Computed values

Task: estimate the PBEsol result for Mo6PtNi2 (space group P-3m1).
Answer: electronic DOS in a window of about ±0.2 eV centered on the Fermi energy 1.071 states/eV per atom

Task: estimate the r2SCAN result for Ba2InP2 (space group Cmc21) (biaxial ε∥ = +0.5%, (001) plane) (remark: doubtful).
Answer: electronic DOS in a window of about ±0.2 eV centered on the Fermi energy 0.282 states/eV per atom

Task: estimate the HSE06 result for Sc3AuIn2 (space group P4/mmm).
Answer: electronic DOS in a window of about ±0.2 eV centered on the Fermi energy 0.569 states/eV per atom

Q: What does PBEsol give for Mo4RhPt (space group F-43m) (on the lattice of Cr4RhPt)?
A: The electronic DOS in a window of about ±0.2 eV centered on the Fermi energy is 0.641 states/eV per atom.

Q: What does LDA give for PbHgSe2 (space group Amm2)?
A: The electronic DOS in a window of about ±0.2 eV centered on the Fermi energy is 0.363 states/eV per atom and the avg. Fermi velocity vF is 3.894 10⁵ m/s.

Q: What does r2SCAN give for Ga5N3As2 (space group Cm)?
A: The electronic DOS in a window of about ±0.2 eV centered on the Fermi energy is 0.034 states/eV per atom.

Task: estimate the PBEsol result for V2Pt3 (space group Immm) (at 4.5 GPa).
Answer: electronic DOS in a window of about ±0.2 eV centered on the Fermi energy 0.799 states/eV per atom

Q: What does PBEsol give for CoPt4 (space group I4/mmm) (+1.6% (001) biaxial strain, out-of-plane dimension fixed)?
A: The electronic DOS in a window of about ±0.2 eV centered on the Fermi energy is 1.442 states/eV per atom, the spin polarization ratio near the Fermi energy is -12.23 %, the largest atomic spin magnetic moment is 1.969 Bohr magnetons, the orbital part of the moment on the most strongly magnetic element is 0.066 Bohr magnetons and the mean biaxial stress (tension positive) is 8.939 GPa.

Task: estimate the r2SCAN+D3(BJ) result for SnVS4 (space group R3m).
Answer: electronic DOS in a window of about ±0.2 eV centered on the Fermi energy 0.199 states/eV per atom, spin polarization ratio near the Fermi energy 55.34 % and largest atomic spin magnetic moment 1.237 Bohr magnetons

Q: What does LDA give for Ir4AgCu (space group Amm2) (uniaxial strain ε = -2.4% along [010])?
A: The electronic DOS in a window of about ±0.2 eV centered on the Fermi energy is 1.184 states/eV per atom.

Task: estimate the HSE06 result for CaYZn2Ga2 (space group P-3m1).
Answer: electronic DOS in a window of about ±0.2 eV centered on the Fermi energy 0.319 states/eV per atom

Q: What does PBEsol give for RuNi3Cu2 (space group P3m1)?
A: The electronic DOS in a window of about ±0.2 eV centered on the Fermi energy is 1.283 states/eV per atom, the spin polarization ratio near the Fermi energy is -35.60 %, the largest atomic spin magnetic moment is 0.576 Bohr magnetons, the magnetocrystalline anisotropy energy (positive for an easy axis) is -0.022 meV atom⁻¹, the magnetocrystalline anisotropy constant K (K > 0 for an easy axis) is -0.306 MJ/m³ and the orbital part of the moment on the most strongly magnetic element is 0.038 Bohr magnetons.

Task: estimate the r2SCAN result for Ag2In3Bi (space group Fmm2).
Answer: electronic DOS in a window of about ±0.2 eV centered on the Fermi energy 0.415 states/eV per atom

Q: What does r2SCAN give for Al2GaP2As (space group I4mm)?
A: The electronic DOS in a window of about ±0.2 eV centered on the Fermi energy is 0.390 states/eV per atom.

Task: estimate the PBEsol result for Ti2Cu4Ni2B (space group I4/mmm) (on the lattice of Ti2Rh4Ni2B).
Answer: electronic DOS in a window of about ±0.2 eV centered on the Fermi energy 1.239 states/eV per atom, spin polarization ratio near the Fermi energy 15.32 % and largest atomic spin magnetic moment 0.556 Bohr magnetons

Task: estimate the MS-B86bl result for V4RhPt (space group F-43m) (+3.6% (001) biaxial strain, out-of-plane dimension fixed).
Answer: electronic DOS in a window of about ±0.2 eV centered on the Fermi energy 0.871 states/eV per atom

Task: estimate the BEEF-vdW result for Ti3STe5 (space group P3m1) (+3% (0001) biaxial strain, out-of-plane dimension fixed).
Answer: electronic DOS in a window of about ±0.2 eV centered on the Fermi energy 0.539 states/eV per atom

Task: estimate the r2SCAN result for Pd4Al (space group I4/m).
Answer: electronic DOS in a window of about ±0.2 eV centered on the Fermi energy 0.517 states/eV per atom

Q: What does r2SCAN give for Fe2InS2 (space group I4/mmm)?
A: The electronic DOS in a window of about ±0.2 eV centered on the Fermi energy is 0.322 states/eV per atom.

Task: estimate the r2SCAN result for TaTi5C4 (space group P3m1).
Answer: electronic DOS in a window of about ±0.2 eV centered on the Fermi energy 0.338 states/eV per atom, spin polarization ratio near the Fermi energy 10.62 % and largest atomic spin magnetic moment 0.292 Bohr magnetons

Q: What does r2SCAN give for UAl2 (space group Fd-3m)?
A: The electronic DOS in a window of about ±0.2 eV centered on the Fermi energy is 1.433 states/eV per atom, the spin polarization ratio near the Fermi energy is 59.52 % and the largest atomic spin magnetic moment is 2.413 Bohr magnetons.

Task: estimate the SCAN result for ScRh4Al3 (space group Pmmm).
Answer: electronic DOS in a window of about ±0.2 eV centered on the Fermi energy 0.257 states/eV per atom

Q: What does PBEsol give for Co4Al3Si (space group P4/mmm) (at 5 GPa)?
A: The electronic DOS in a window of about ±0.2 eV centered on the Fermi energy is 0.523 states/eV per atom, the spin polarization ratio near the Fermi energy is 17.51 %, the largest atomic spin magnetic moment is 0.423 Bohr magnetons, the magnetocrystalline anisotropy energy (positive for an easy axis) is 0.000 meV atom⁻¹, the magnetocrystalline anisotropy constant K (K > 0 for an easy axis) is -0.001 MJ/m³ and the orbital part of the moment on the most strongly magnetic element is 0.006 Bohr magnetons.

Task: estimate the LAK result for Ta5Ni (space group P4/mmm).
Answer: electronic DOS in a window of about ±0.2 eV centered on the Fermi energy 1.075 states/eV per atom

Task: estimate the r2SCAN+rVV10 result for TiMoS2Te2 (space group P-6m2) (biaxial ε∥ = +2.25%, (0001) plane).
Answer: electronic DOS in a window of about ±0.2 eV centered on the Fermi energy 0.542 states/eV per atom, spin polarization ratio near the Fermi energy 48.12 % and largest atomic spin magnetic moment 0.187 Bohr magnetons

Q: What does PBEsol+SOC give for L12 TiCo3 (uniaxial strain ε = +2.4% along [111])?
A: The electronic DOS in a window of about ±0.2 eV centered on the Fermi energy is 1.273 states/eV per atom, the largest atomic spin magnetic moment is 1.022 Bohr magnetons and the maximum absolute local orbital moment is 0.052 Bohr magnetons.

Q: What does LDA give for CrPTe3 (space group C2/m) (biaxial ε∥ = +2%, (001) plane)?
A: The electronic DOS in a window of about ±0.2 eV centered on the Fermi energy is 0.367 states/eV per atom, the spin polarization ratio near the Fermi energy is -2.87 % and the largest atomic spin magnetic moment is 3.288 Bohr magnetons.

Q: What does optPBE-vdW give for LaRu2Si (space group Cmcm) (at 8 GPa)?
A: The electronic DOS in a window of about ±0.2 eV centered on the Fermi energy is 0.652 states/eV per atom.

Task: estimate the LDA result for Cd2Sn2STe3 (space group P4/mmm).
Answer: electronic DOS in a window of about ±0.2 eV centered on the Fermi energy 0.234 states/eV per atom

Task: estimate the vdW-DF-cx result for Pt7Cu (space group Fm-3m) (at 5 GPa).
Answer: electronic DOS in a window of about ±0.2 eV centered on the Fermi energy 1.199 states/eV per atom

Task: estimate the r2SCAN result for TaNb4Ru5 (space group P2/m) (at 7.5 GPa).
Answer: electronic DOS in a window of about ±0.2 eV centered on the Fermi energy 0.612 states/eV per atom

Task: estimate the WC result for B2 RhTi.
Answer: electronic DOS in a window of about ±0.2 eV centered on the Fermi energy 1.437 states/eV per atom and avg. Fermi velocity vF 3.436 10⁵ m/s